Calculated properties

α-quartz SiO2 [P3221], Hf on Si's site next to S on O's site; DFT (r2SCAN) (remark: the host may rearrange around Hf_Si–S_O(+2); S_O(+2) may not be converged; the host may rearrange around S_O(+2)); binding energy of the complex for Hf(Si)⁰ + S(O)²⁺ ⇌ (Hf(Si)–S(O))²⁺ (energy cost of separating the pair): 1.83 eV
monoclinic ZrO2 [P21/c], Ge on Zr's site next to Si on Zr's site; PBE0; binding energy of the complex for Ge(Zr)⁰ + Si(Zr)⁺ ⇌ (Ge(Zr)–Si(Zr))⁺ (energy cost of separating the pair): 0.55 eV; binding energy of the complex for Ge(Zr)⁰ + Si(Zr)⁰ ⇌ (Ge(Zr)–Si(Zr))⁰ (energy cost of separating the pair): 0.48 eV; binding energy of the complex for Ge(Zr)²⁻ + Si(Zr)⁰ ⇌ (Ge(Zr)–Si(Zr))²⁻ (energy cost of separating the pair): 0.64 eV
4H-SiC [P63mc], Si on C's site next to Si on C's site; hybrid DFT (HSE06); binding energy of the complex for Si(C)⁺ + Si(C)⁺ ⇌ (Si(C)–Si(C))²⁺ (energy cost of separating the pair): 1.32 eV; binding energy of the complex for Si(C)⁰ + Si(C)⁺ ⇌ (Si(C)–Si(C))⁺ (energy cost of separating the pair): 0.90 eV; binding energy of the complex for Si(C)⁰ + Si(C)⁰ ⇌ (Si(C)–Si(C))⁰ (energy cost of separating the pair): 0.08 eV
wurtzite AlN [P63mc], Be on Al's site next to C on N's site; PBE0; binding energy of the complex for Be(Al)⁰ + C(N)⁰ ⇌ (Be(Al)–C(N))⁰ (energy cost of separating the pair): 1.14 eV; binding energy of the complex for Be(Al)⁻ + C(N)⁰ ⇌ (Be(Al)–C(N))⁻ (energy cost of separating the pair): 0.40 eV; binding energy of the complex for Be(Al)⁻ + C(N)⁻ ⇌ (Be(Al)–C(N))²⁻ (energy cost of separating the pair): -0.82 eV
diamond-cubic Ge [Fd-3m], B on Ge's site next to Sn on Ge's site; DFT (r2SCAN); binding energy of the complex for B(Ge)⁻ + Sn(Ge)⁰ ⇌ (B(Ge)–Sn(Ge))⁻ (energy cost of separating the pair): 0.15 eV
HfZrO4 [Pc], Si on Hf's site next to a vacancy of Zr, an ordered alloy; PBE0 (remark: Si_Hf–v_Zr(0) can rearrange into a lower defect; the host may rearrange around Si_Hf–v_Zr(0); Si_Hf–v_Zr can rearrange into a lower defect; v_Zr(0) can rearrange into a lower defect; the host may rearrange around v_Zr(0); v_Zr can rearrange into a lower defect); binding energy of the complex for Si(Hf)⁰ + V(Zr)⁰ ⇌ (Si(Hf)–V(Zr))⁰ (energy cost of separating the pair): 0.77 eV
zincblende GaAs, O(As)-V(As); hybrid DFT (HSE06) (remark: O_As–v_As(-2) can rearrange into a lower defect; the host may rearrange around O_As–v_As(-2); O_As–v_As can rearrange into a lower defect; the host may rearrange around O_As(-1); v_As can rearrange into a lower defect); binding energy of the complex for EF at the CBM (energy cost of separating the pair): 0.70 eV
alpha-GaN, O(N)-F(i); DFT (r2SCAN) (remark: O_N–F_i(+2) can rearrange into a lower defect; F_i can rearrange into a lower defect); binding energy of the complex for O(N)⁺ + F(i)⁺ ⇌ (O(N)–F(i))²⁺ (energy cost of separating the pair): -0.25 eV